DFT results

When the etch step *RuO + *O → RuO2(g) (the Ru is an adatom, and takes O from the terrace) on Ru(101̄0) with 9.8×10¹⁴ O/cm² on its terrace (0.92 nm² cell) is calculated with r2SCAN+rVV10 (remark: not checked against measurements; a structure isn't fully relaxed; another form of the site takes a further ligand with no barrier; its electronic state is in doubt; r2SCAN+rVV10's magnetism here may be an artefact; the open-shell product is less sure), the ΔE to the separated products is 3.10 eV.
When Ta on W's site in amorphous W64B20N16 (mean over sites) is calculated with r2SCAN (remark: not checked against measurements; a learned potential made the glass), the substitutional energy with respect to bulk tantalum and bulk tungsten is -0.63 eV.
We ran r2SCAN ΔSCF on HSE06 geometries on an O atom (bonded to 2 Si at 1.64 to 1.66 Å with an angle of 144°; 3.7 Å from the defect's centre; 0.4 Å into the Si from the interface) at a Si dangling bond (backed by three Si, a model of the Pb1 centre) with added S (charge +1; at the interface) in a stack of Si(001)–SiO₂ interface (remark: atoms' shifts narrowly missed their lab check; one small model of the interface; includes this model's interface dipole) and found that its O 1s core-level shift with respect to the mean binding energy in the interior of a-SiO₂ without the defect is -0.97 eV.
When substitutional Bi on the Pd site in amorphous Pd₈₀Si₂₀ (mean over sites) is calculated with RPBE on r2SCAN geometries (remark: not checked against measurements; a learned potential made the glass), the substitutional energy with respect to bulk bismuth and bulk palladium is 0.89 eV.
We ran PBEsol on HSE06 geometries on the complex formed by hafnium at the aluminum position and calcium at the aluminum position in sapphire (aluminum oxide) (charge -1, spin 1/2, about C3 symmetry, nucleus: Al with 6 O at 1.84 to 2.01 Å, 3.52 Å from the atom with the most spin, mean of 3 alike) and found that its e²qQ/h of ²⁷Al is -4.09 MHz and its net unpaired spin inside the atomic Voronoi polyhedron is 0.001 electrons.
We ran HISS on defect complex of W_Zn and H near the interface of amorphous Al₂O₃ on amorphous InGaZn₄O₇ (0.0 Å into the amorphous Al2O3 from interface 1) (remark: one site in one model; the passivant doesn't stay bonded at the defect; its depth differs with its charge; the same calculation in HSE06 missed its lab check) and found that its Et − Ev (+5/+4), a-InGaZn₄O₇ is 2.10 eV and its Et − Ev (+4/+3), a-InGaZn₄O₇ is 2.39 eV.
We ran r2SCAN on r2SCAN+rVV10 geometries on a Si atom (in H8NSi3; bonded to 2 H and N, and to F of the surface) of reacted trisilylamine (split into FH8NSi3 (with F from the slab, with no bond to the surface) and H (on Si)) on Si(100)-(2×1) with two F atoms per dimer, one at each end (coverage 0.85 per nm²) (remark: other products may be lower) and found that its initial-state Bader charge of Si (no core hole) is 2.91 e, its Q_Bader of Si (final state, incl. core-hole charge) is 2.53 e and its change in adsorbate Bader electron population from the ground state to the core-hole state (overestimates electron transfer) is 0.18.
We ran LAK on r2SCAN geometries on an O atom (bonded to 1 In and 3 Ga; 3.71 Å from the defect) at interstitial H (charge -1; as H on metal; nearest metals Ga at 1.5 Å, Ga at 2.5 Å, Ga at 3.0 Å, Ga at 3.1 Å and Ga at 3.3 Å) in amorphous indium gallium oxide with an atomic In:Ga ratio of 1:2 (remark: such values missed their lab check; a learned potential made the glass; usually not the lowest form at this charge) and found that its nuclear quadrupole coupling constant C_Q of ¹⁷O is 1.30 MHz.
When an O atom (bonded to 1 In and 2 Ga; 2.69 Å from the defect) at an O vacancy with one H 3.0 Å away (charge -1; as H on metal; the missing O was bonded to 2 Ga and 1 Zn; the metals nearest to the vacant site are Zn at 1.8 Å, In at 2.0 Å, In at 2.5 Å, Ga at 3.3 Å and Ga at 3.5 Å) in a-In–Ga–Zn–O with cation ratio In:Ga:Zn = 2:3:1 is calculated with r2SCAN (remark: such values missed their lab check; a learned potential made the glass; metals trap two of the electrons, and in HSE06 such forms are almost never as stable as charge +1; includes a lasting rearrangement of the glass), the nuclear quadrupole coupling constant C_Q of ¹⁷O is 5.32 MHz and the quadrupole asymmetry parameter η is 0.35.
When Hf–O bond cleavage by HCl in the hafnium silicate cluster model HfF₃-OSi(OH)₃ in aqueous solution (3 further explicit waters, etchant at 1 mol/L, its parts already together, an alternative to the lowest path found, a path on which the metal first binds the new group) is calculated with ωB97M-V/C-PCM//B3LYP-D4 (remark: this method missed its lab check; the metal has fewer neighbors than in many solids, so may react far more easily than its film; the metal may hold too few waters; ωB97M-V's barriers on metals are below measured ones; forms with a further bridge, which can be much lower, were left out), the effective activation Gibbs energy at 25 °C (maximum rise above the lowest preceding minimum, reactants included) is 55.6 kJ mol⁻¹.
We ran r2SCAN on one H atom captured in an O vacancy in a-InSiZnO_x (In:Si:Zn = 3:1:2) (charge +1, with H bonded to In at 1.86 Å, In at 1.87 Å, and 2.69 Å from the nearest O) (remark: a learned potential made the glass; this method's wavenumbers just missed their lab check) and found that its ω_max of H (harmonic) is 1459 cm⁻¹ and its net Bader charge of H is -0.40 e.
We ran HSE06 ΔSCF on r2SCAN geometries on the complex formed by potassium in an interstitial position and aluminum at the silicon position in α-quartz silicon dioxide (charge 0, atom: Al with 4 O at 1.70 to 1.77 Å, part of the defect) (remark: such values missed their lab check, which had only other elements) and found that its Al 2p XPS chemical shift vs. Al on the Si site (q = -1) is 1.27 eV.
When an N atom (in C7H13N2Ti; bonded to 2 H and Ti; accepting an H bond from N, donating an H bond to N) of the adsorbed product of the step N-Ti(C5H5)(NMe2)2* + NH3 → N-Ti(C5H5)(NH2)(NMe2)* + HNMe2 (earlier: TiCp(NMe2)3 binds at N-H and loses NMe2 as HNMe2) on NH/TiN(111) (1 ML, bulk-continuation N sites) (coverage 1.08 per nm²) is calculated with r2SCAN ΔSCF on r2SCAN+rVV10 geometries (remark: its lab check passed, but had no case like this; an idealized termination; the product may have lower forms; the hole is probably overscreened in this small cell), the N 1s binding energy (referenced to the Fermi level, calibrated to one measured line) is 398.19 eV, the ΔBE(N 1s) vs. the substrate peak is 0.97 eV and the core-hole screening contribution to the N 1s BE shift relative to the substrate signal is 1.31 eV.
We ran LAK on r2SCAN geometries on C-substituted GaP (F-43m, 1.56% C occupancy on the P site, 3.9×10²⁰ cm⁻³) (periodic array of neutral dopants, at the undoped r2SCAN lattice, no spin-orbit coupling) (remark: not checked against measurements) and found that its valence band maximum relative to the Fermi level in the undoped crystal with the same hole density and a uniform neutralising background is 0.131 eV.
When a Ga atom (neighbours O at 1.83, 1.83 and 1.91 Å; nearest metal In at 2.97 Å; 1.81 Å from the defect) with the most spin in its sphere at an O vacancy with one H 3.2 Å away (charge 0; as H on metal; the missing O was bonded to 2 Ga and 1 Zn; the metals nearest to the vacant site are Ga at 1.8 Å, In at 1.9 Å, Zn at 1.9 Å, Ga at 3.2 Å and Ga at 3.3 Å) in a-In–Ga–Zn–O with cation ratio In:Ga:Zn = 2:1:1 is calculated with HSE06 on r2SCAN geometries (remark: not checked against measurements; a learned potential made the glass; this method's Ga and In couplings were 30 to 70% too small in two measured radicals; the isotropic part lacks core polarization; this form is never the stable one in HSE06), the ⁶⁹Ga isotropic HFC constant is 1656 MHz, the smallest-magnitude principal value of the ⁶⁹Ga hyperfine tensor is 1588 MHz, the ⁶⁹Ga hyperfine tensor eigenvalue of second-largest magnitude is 1589 MHz and the largest-magnitude ⁶⁹Ga A-tensor principal component is 1790 MHz.
When an O atom (bonded to 3 In; 3.55 Å from the defect) at an O vacancy with one H 2.6 Å away (charge -1; as H on metal; the missing O was bonded to 3 In and 1 Ga; the metals nearest to the vacant site are In at 1.7 Å, Ga at 2.2 Å, In at 2.2 Å, Ga at 2.5 Å and Ga at 3.5 Å) in amorphous indium gallium oxide with an atomic In:Ga ratio of 2:1 is calculated with r2SCAN (remark: such values missed their lab check; a learned potential made the glass; metals trap two of the electrons, and in HSE06 such forms are almost never as stable as charge +1; the sign means little, as η is near 1), the nuclear quadrupole coupling constant C_Q of ¹⁷O is 3.29 MHz and the quadrupole asymmetry parameter η is 0.90.
We ran r2SCAN on HSE06 geometries on the complex formed by a substitutional sulfur dopant and a substitutional nitrogen dopant in cubic diamond (carbon) (charge 0, spin 1/2, about Cs symmetry, nucleus: N with 3 C at 1.44 to 1.45 Å, part of the defect, 2.13 Å from the atom with the most spin) (remark: this charge is never the stable one; in a test radical the isotropic part was over 25% off the all-electron value) and found that its a_iso(¹⁴N) is 0.91 MHz and its nitrogen-14 anisotropic hyperfine parameter (A∥ − a)/2 is 0.54 MHz.
We ran r2SCAN on rs-Zn₀.₆₇Mg₀.₃₃O doped with 8.33 cat.% Na and compensated by V_O on 4.17% of the O sites (stress-free, one quasi-random Zn28Mg16Na4O46 cell) (remark: the same calculation in r2SCAN+rVV10 missed its lab check) and found that its energy above the wurtzite phase is 2.2 meV per formula unit.
When O diffusion along the coherent interface of Ir(111) with Ru(0001) (matched at 1:1 surface cells, rotated by 0°, Ru strained by 0.5% and 0.5%) is calculated with r2SCAN (remark: this method missed its lab check; an idealized interface), the oxygen interstitial migration energy in the [1̄01] direction is 1.44 eV and the oxygen interstitial migration energy in the [12̄1] direction is 1.44 eV.
When an In atom (bonded to 5 O; 3.89 Å from the defect) at an O vacancy with one H 2.5 Å away (charge -1; as H on metal; the missing O was bonded to 3 In and 1 Zn; the metals nearest to the vacant site are In at 1.6 Å, In at 1.8 Å, Zn at 2.7 Å, In at 2.7 Å and In at 3.3 Å) in amorphous In-Ga-Zn oxide (In:Ga:Zn = 5:1:3) is calculated with HSE06 on r2SCAN geometries (remark: such values missed their lab check, which had only other elements; a learned potential made the glass; metals trap two of the electrons, and in HSE06 such forms are almost never as stable as charge +1), the C_Q(¹¹⁵In) is -138 MHz.
When an ordered monolayer of the carboxylic acid C7H6O2 (R-COOH → RCOO* + ½ H2, R = phenyl) on bare TiC(100) (3.06 molecules per nm², 2 per cell) is calculated with rev-vdW-DF2, the number of adsorbate–surface bonds averaged over the molecules is 2 per molecule and the mean O_ads–Ti_surf bond length is 2.05 Å.
When one HF molecule on free-standing monolayer 1H-MoS2 with a hole of one ring (three Mo and three S columns) (dissociated and chemisorbed) is calculated with rev-vdW-DF2 on r2SCAN+rVV10 geometries (remark: one such state, which may not be the lowest), the magnetic moment from the integrated net spin density is 0.00 μB.
When a Zn atom (bonded to 5 O at 1.94 to 2.22 Å) in a-In–Ga–Zn–O with cation ratio In:Ga:Zn = 2:1:3 (defect-free, quenched sample 5) is calculated with LAK on r2SCAN geometries (remark: such values missed their lab check; a learned potential made the glass), the ⁶⁷Zn NMR quadrupolar coupling parameter C_Q is -23.7 MHz.
We ran r2SCAN on an O atom (bonded to 2 In and 2 Zn; 3.49 Å from the defect) at an O vacancy (charge +2; the missing O was bonded to 3 In; nearest metals In at 2.5 Å, In at 2.6 Å, In at 3.0 Å, Zn at 3.2 Å and Zn at 3.4 Å) in a-In–Ga–Zn–O with cation ratio In:Ga:Zn = 3:1:2 (remark: such values missed their lab check; a learned potential made the glass) and found that its nuclear quadrupole coupling constant C_Q of ¹⁷O is 1.97 MHz and its quadrupole asymmetry parameter η is 0.01.
When the reaction MoHCp(CO)3* → MoHCp(CO)2* + CO* on Mo(110) precovered with 11.4 H per nm² (1.75 nm² cell) is calculated with harmonic transition-state theory on r2SCAN+rVV10//rev-vdW-DF2 (remark: the same calculation in rev-vdW-DF2 missed its lab check on clean surfaces' barriers; it may split as it lands; the saddle has no imaginary mode on a rigid slab; DFT didn't follow the whole path; the saddle is mainly another motion than the bond's breaking; may be too fast, as any rise to the separated fragments isn't counted), the log10 of the rate constant of the forward reaction in s⁻¹ at 200 °C is 12.4, the log10 of the rate constant of the forward reaction in s⁻¹ at 300 °C is 12.5 and the log10 of the rate constant of the forward reaction in s⁻¹ at 400 °C is 12.6.
When Ge- and Ce-codoped o-Hf₀.₅Zr₀.₅O₂ (Pca2₁), Ge at 6.25% and Ce at 6.25% of the cation sublattice (stress-free, one quasi-random Hf14Zr14Ge2Ce2O64 cell, single domain, axis 1 the long one and 3 along the polarization as counted from fluorite) is calculated with r2SCAN (remark: not checked against measurements), the piezoelectric stress coefficient e33 is -1.79 C m⁻², the piezoelectric stress coefficient e31 is -2.26 C m⁻², the piezoelectric stress coefficient e32 is -1.75 C m⁻², the piezoelectric stress coefficient e15 is -0.47 C m⁻² and the piezoelectric stress coefficient e24 is 1.05 C m⁻².
We ran HSE06 ΔSCF on an N atom (bonded to 4 Ga at 1.92 to 1.97 Å; 3.2 Å from the defect's centre; 6.0 Å into the GaN from the interface at the N face (000-1) of GaN) at an N vacancy (charge +1; 6.0 Å into the GaN from the interface at the N face (000-1) of GaN) in a stack of GaN with Si₃N₄ films on its polar faces (remark: atoms' shifts narrowly missed their lab check; one small model of the interface) and found that its N 1s BE shift (reference: mean line position inside defect-free GaN) is 0.44 eV.
We ran transition-state theory on RPBE//r2SCAN+rVV10 on the etch step (*Ge)(*GeH)Ge(OH)2 + HF(g) → (*Ge)GeF(OH)2 + *GeH2 (HF breaking the Ge-Ge chain bond; once the site has reacted with 1 H2O) on Ge(110), with one H on each top Ge atom (1.36 nm² cell) (remark: r2SCAN+rVV10 missed its lab check on barriers; a higher saddle may lie on the way) and found that its log10 of the rate of passage through the TS in s⁻¹ per free site from the gas-phase reactant at 1 Torr and 25 °C is -21.4, its log10 of the rate of passage through the TS in s⁻¹ per free site from the gas-phase reactant at 1 Torr and 250 °C is -11.0, its log10 of the rate of passage through the TS in s⁻¹ per free site from the gas-phase reactant at 1 Torr and 600 °C is -5.4, its common logarithm of the rate coefficient in s⁻¹ for crossing the barrier from the adsorbed state at 25 °C is -15.9 and its common logarithm of the rate coefficient in s⁻¹ for crossing the barrier from the adsorbed state at 250 °C is -3.7.
We ran harmonic transition-state theory on r2SCAN+rVV10//rev-vdW-DF2 on the reaction NiCp(NO)* → Ni(cyclo[CCHCHCHCH])(NO)* + H* on Ni-terminated δ-Ni2Si(100) (axes b < a < c) precovered with 3.8 Cl per nm² (1.05 nm² cell) (remark: the same calculation in rev-vdW-DF2 missed its lab check on clean surfaces' barriers; the layer rearranges into a higher form than its reference, and a lower one may exist; an adsorbate's ring lies on the surface, and has nearly left its metal; no saddle was found on the path; may be too fast, as any rise to the separated fragments isn't counted) and found that its log10 of the rate constant of the forward reaction in s⁻¹ at 200 °C is -0.9, its log10 of the rate constant of the forward reaction in s⁻¹ at 300 °C is 1.6 and its log10 of the rate constant of the forward reaction in s⁻¹ at 400 °C is 3.5.
When boron at the silicon position in hafnon (hafnium orthosilicate) (net spin 1 μB at charge 0 and 0 μB at charge -1) is calculated with HISS (remark: such values missed their lab check), the E_rel (q = 0, from the q = -1 geometry) is 1.50 eV, the Huang-Rhys parameter for charge state 0, from the relaxed geometry of charge state -1 is 48, the effective phonon energy ħΩ in charge state 0, along the 0/-1 configuration coordinate is 27 meV, the E_rel (q = -1, from the q = 0 geometry) is 2.11 eV, the Huang-Rhys parameter for charge state -1, from the relaxed geometry of charge state 0 is 44 and the effective phonon energy ħΩ in charge state -1, along the 0/-1 configuration coordinate is 45 meV.
We ran harmonic transition-state theory on r2SCAN+rVV10//rev-vdW-DF2 on the reaction (Cp)* → CHCHCHCHCH* on Cu(111) (remark: the same calculation in rev-vdW-DF2 missed its lab check on barriers) and found that its log10 of the rate constant of the forward reaction in s⁻¹ at 200 °C is -6.7, its log10 of the rate constant of the forward reaction in s⁻¹ at 300 °C is -3.4, its log10 of the rate constant of the forward reaction in s⁻¹ at 400 °C is -1.1 and its log10(k_rev/s⁻¹) at 300 °C is 8.2.
We ran HSE06 on Sc on Hf's site next to Si on Hf's site in monoclinic HfO2 in P21/c (charge -2, spin 1/2, about C1 symmetry, nucleus: Hf with 7 O at 2.03 to 2.25 Å, 3.44 Å from the atom with the most spin) (remark: the isotropic part lacks core polarization) and found that its Hf-177 isotropic HFCC is 14.4 MHz and its axial part (A∥ − A_iso)/2 of the ¹⁷⁷Hf hyperfine tensor is 0.97 MHz.